Calculated properties

HSE06 predicts that Sc3BC3(110) in P4/mmm (4.7 Å thin film) has an electron affinity χ of 3.25 eV.
PBEsol gives WVO4(100) in P-42_1m (9.4 Å thin film) (remark: doubtful: the cell isn't fully relaxed) an electron work function of 5.16 eV.
HSE03 gives B substituting for N (next to 1 Mo and 5 Sc) in Sc3MoN4 in P2/c (1 in 16) a N(E) within ~0.4 eV of E_F of 0.167 states/eV per atom.
HSE06 gives the (010) surface of FeGaGe in Fddd (8.5 Å film) an electron work function of 4.01 eV.
GFN1-xTB (tight binding) gives GaAl3P3Bi in R3m a volume per atom of 24.9 Å³ per atom.
PBEsol predicts that the (10-10) surface of Nb2CrFe3 in P63/mmc (4.2 Å film) has a N(E) within ~0.2 eV of E_F of 1.445 states/eV per atom, a spin polarization ratio near the Fermi energy of -21.42 % and a largest local magnetic moment (spin contribution) of 2.071 μB.
PBEsol predicts that the (11-20) surface of MnNiSn in P63/mmc (4.3 Å film) has a theoretical energy gap of 0.00 eV.
PBEsol gives Ga3Al3PAs5 in P1 a theoretical largest spacing between adjacent energy levels near the Fermi level of 1.097 eV and a theoretical HOMO-LUMO energy gap ΔE_HL of 1.097 eV.
PET-OMat-S (machine-learned potential) gives WInO4 in C2/m (remark: doubtful: it relaxed to a cell whose proportions differ from the given one's by over 8%) a B_0 of 182 GPa.
r2SCAN predicts that Y3RhNi(010) in P2_1/m (7.9 Å thin film) has an electron work function of 3.00 eV.
HSE06 predicts that La2AuIn8 in P4/mmm has a N(E) within ~0.4 eV of E_F of 0.358 states/eV per atom.
r2SCAN predicts that Pd9Ni2Te in P4/mmm (remark: doubtful: the run may have ended in a false, metastable or unconverged electronic or spin state) has a N(E) within ~0.4 eV of E_F of 1.097 states/eV per atom, a spin polarization ratio near the Fermi energy of -43.60 % and a largest local magnetic moment (spin contribution) of 1.048 μB.
r2SCAN gives Ta2V6Pd in Immm a theoretical energy gap of 0.00 eV.
r2SCAN+rVV10 gives substitutional Ca on the Fe site (next to 4 Fe and 4 Ge) in Fe3Ge in Fm-3m (1 in every 24 substituted) a N(E) within ~0.4 eV of E_F of 0.619 states/eV per atom, a spin polarization ratio near the Fermi energy of -49.55 %, a M_tot per cell of 56.47 μB and a largest local magnetic moment (spin contribution) of 2.796 μB.
HISS gives the (001) surface of FrRb2TaTe4 in I-42m (9.2 Å film) an electron affinity χ of 3.10 eV.
HSE06 gives a neutral He interstitial in Ag6NiF8 in R-3 (30-atom cell) a M_tot per cell of 4 μB and a largest local magnetic moment (spin contribution) of 1.777 μB.
HSE06 predicts that a neutral S vacancy defect in Ti6CoS2 in P31m (supercell of 27 atoms) has a N(E) within ~0.4 eV of E_F of 0.616 states/eV per atom.
PBEsol predicts that a neutral vanadium antisite on the W site in WTi2VC4 in R-3m (relative to the pure elements, supercell of 32 atoms) has a formation energy of -1.07 eV.
PBEsol predicts that Y2AuZn(110) in Fm-3m (5.0 Å thin film) has a γ_surf of 1.13 J/m^2.
PBEsol gives TaNbNi2Si4 in P4mm a N(E) within ~0.4 eV of E_F of 0.568 states/eV per atom, a spin polarization ratio near the Fermi energy of -3.89 % and a largest local magnetic moment (spin contribution) of 0.157 μB.
r2SCAN gives substitutional La on the Y site (6-fold site) in YCo3Ga2 in P6/mmm (1 in every 6 substituted) a N(E) within ~0.4 eV of E_F of 0.675 states/eV per atom, a spin polarization ratio near the Fermi energy of -35.94 %, a M_tot per cell of 20.97 μB and a largest local magnetic moment (spin contribution) of 1.821 μB.
vdW-DF-C09 predicts that the (11-20) surface of B5SbAs4 in R3m (3.4 Å film) (remark: doubtful: it includes the strain energy of another functional's geometry) has a γ_surf of 1.28 J/m^2.
r2SCAN predicts that substitutional C on the N site in antiperovskite copper palladium nitride (1 in every 8 substituted) has an energy of substitution of 0.54 eV.
r2SCAN predicts that a (001) film of TaMo (about 11 Å thick ({110} on the underlying cubic axes)) has a theoretical energy gap of 0.00 eV.